formula	space group	system	method	remark	result
Heusler Co2GeMn	-	substitutional Al on the Mn site, 25% Al	PBEsol+DMFT	-	maximum long-time d-shell magnetic moment in the paramagnetic phase 3.392 μB; highest instantaneous on-site magnetic moment of the d electrons 3.572 μB
Mo2S5Se3Ta2	#156	neutral Se-site vacancy (site 2 of 3), 48-atom cell	PBEsol+DMFT	-	maximum long-time d-shell magnetic moment in the paramagnetic phase 0.055 μB; highest instantaneous on-site magnetic moment of the d electrons 1.786 μB
Cr2B	I4/mcm	-	PBEsol+DMFT	-	maximum long-time d-shell magnetic moment in the paramagnetic phase 0.198 μB; highest instantaneous on-site magnetic moment of the d electrons 1.911 μB; m*/m_band 1.250
FePd4Zr	#216	-	PBEsol+DMFT	-	maximum long-time d-shell magnetic moment in the paramagnetic phase 2.895 μB; highest instantaneous on-site magnetic moment of the d electrons 2.942 μB
CsCl-type AlNi	-	substitutional Re on the Ni site, 1 in 16	PBEsol+DMFT	-	maximum long-time d-shell magnetic moment in the paramagnetic phase 0.057 μB; highest instantaneous on-site magnetic moment of the d electrons 0.940 μB
Ge3Nb4W	#140	-	PBEsol+DMFT	-	maximum long-time d-shell magnetic moment in the paramagnetic phase 0.051 μB; highest instantaneous on-site magnetic moment of the d electrons 1.725 μB; m*/m_band 1.080
AsGeNb	#129	neutral antisite Nb on the Ge sublattice, 24-atom cell	PBEsol+DMFT	-	maximum long-time d-shell magnetic moment in the paramagnetic phase 0.145 μB; highest instantaneous on-site magnetic moment of the d electrons 1.751 μB
Cr2MnO8	#147	sheet, 1 layer	PBEsol+DMFT	-	maximum long-time d-shell magnetic moment in the paramagnetic phase 2.833 μB; highest instantaneous on-site magnetic moment of the d electrons 3.060 μB
CoIr2Ni	#139	-	PBEsol+DMFT	-	maximum long-time d-shell magnetic moment in the paramagnetic phase 0.399 μB; highest instantaneous on-site magnetic moment of the d electrons 1.528 μB
VWMoMn	F-43m	-	PBEsol+DMFT	-	maximum long-time d-shell magnetic moment in the paramagnetic phase 0.195 μB; highest instantaneous on-site magnetic moment of the d electrons 1.983 μB
rhombohedral perovskite LaNiO3	-	substitutional Sc on the Ni site, 1 in 8	PBEsol+DMFT	-	maximum long-time d-shell magnetic moment in the paramagnetic phase 1.141 μB; highest instantaneous on-site magnetic moment of the d electrons 1.550 μB
(1 1 1)-oriented NiRh3 surface	#221	8.6 Å film	PBEsol+DMFT	-	maximum long-time d-shell magnetic moment in the paramagnetic phase 0.495 μB; highest instantaneous on-site magnetic moment of the d electrons 1.312 μB; m*/m_band 1.639
A15 Mo3Pt	#223	substitutional Pd on the Mo site, 8.33% Pd	PBEsol+DMFT	-	maximum long-time d-shell magnetic moment in the paramagnetic phase 0.133 μB; highest instantaneous on-site magnetic moment of the d electrons 1.796 μB
Co2Fe2MnPd	#10	-	PBEsol+DMFT	-	maximum long-time d-shell magnetic moment in the paramagnetic phase 3.762 μB; highest instantaneous on-site magnetic moment of the d electrons 3.877 μB
LaNiRhSi2	#119	-	PBEsol+DMFT	-	maximum long-time d-shell magnetic moment in the paramagnetic phase 0.141 μB; highest instantaneous on-site magnetic moment of the d electrons 1.179 μB; m*/m_band 1.177
(11-20)-oriented Co2Ni4Pd surface	#160	3.8 Å film	PBEsol+DMFT	-	maximum long-time d-shell magnetic moment in the paramagnetic phase 1.610 μB; highest instantaneous on-site magnetic moment of the d electrons 1.884 μB; m*/m_band 4.091
Fe2GaSi	#123	substitutional As on the Si site, 1 in 8	PBEsol+DMFT	-	maximum long-time d-shell magnetic moment in the paramagnetic phase 0.231 μB; highest instantaneous on-site magnetic moment of the d electrons 1.646 μB
CaZrFe4Si4	P4/mmm	neutral Zr vacancy, 40-atom cell	PBEsol+DMFT	-	maximum long-time d-shell magnetic moment in the paramagnetic phase 0.524 μB; highest instantaneous on-site magnetic moment of the d electrons 1.751 μB
Ba2LaRuO6	P-1	-	PBEsol+DMFT	not the ground state	maximum long-time d-shell magnetic moment in the paramagnetic phase 2.397 μB; highest instantaneous on-site magnetic moment of the d electrons 2.709 μB
CHf2N3Ta2	#164	substitutional vanadium on the Ta site, 1 in 8	PBEsol+DMFT	-	maximum long-time d-shell magnetic moment in the paramagnetic phase 0.324 μB; highest instantaneous on-site magnetic moment of the d electrons 1.767 μB
BaMnO4Sr	#107	substitutional Al on the Mn site, 1 in 4	PBEsol+DMFT	-	maximum long-time d-shell magnetic moment in the paramagnetic phase 2.901 μB; highest instantaneous on-site magnetic moment of the d electrons 3.127 μB
Fe3Ga	#223	substitutional Si on the Ga site, 1 in 8	PBEsol+DMFT	-	maximum long-time d-shell magnetic moment in the paramagnetic phase 1.510 μB; highest instantaneous on-site magnetic moment of the d electrons 2.211 μB
Hf2S2Se4Ti	#164	substitutional vanadium on the Hf site, 1 in 8	PBEsol+DMFT	-	maximum long-time d-shell magnetic moment in the paramagnetic phase 1.321 μB; highest instantaneous on-site magnetic moment of the d electrons 2.086 μB
(0 1 0)-oriented S4V3 surface	#12	4.8 Å film	PBEsol+DMFT	not the ground state	maximum long-time d-shell magnetic moment in the paramagnetic phase 2.302 μB; highest instantaneous on-site magnetic moment of the d electrons 2.632 μB